Calculated properties

When crystalline InGaZnO4 (R3m) at a substitutional Ti doping level of 1.4×10²¹/cm³ (Zn-site fraction 11.1%) (crystal with Ga and Zn in separate layers, periodic array of neutral dopants, at the undoped r2SCAN lattice, no spin-orbit coupling) is calculated with TASK on r2SCAN geometries (remark: not checked against measurements), the share of the conduction band edge on Ti is 0.5 % and the spin splitting of the conduction band edge (minority minus majority) is 0.029 eV.

When crystalline InGaZnO4 (R3m) at a substitutional Ti doping level of 3.1×10²¹/cm³ (Ga-site fraction 25%) (crystal with Ga and Zn in separate layers, periodic array of neutral dopants, at the undoped r2SCAN lattice, no spin-orbit coupling) is calculated with r2SCAN (remark: not checked against measurements; dopant states pin the Fermi level, so the carrier count is an estimate), the share of the conduction band edge on Ti is 1.4 % and the spin splitting of the conduction band edge (minority minus majority) is 0.008 eV.

When β-Ga2O3 (C2/m) with Ti on 2.5% of the Ga sites (9.5×10²⁰ cm⁻³) (periodic array of neutral dopants, site beside 6 O, at the undoped r2SCAN lattice, no spin-orbit coupling) is calculated with LAK on r2SCAN geometries (remark: not checked against measurements; dopant states pin the Fermi level, so the carrier count is an estimate), the share of the conduction band edge on Ti is 7.3 % and the spin splitting of the conduction band edge (minority minus majority) is 0.018 eV.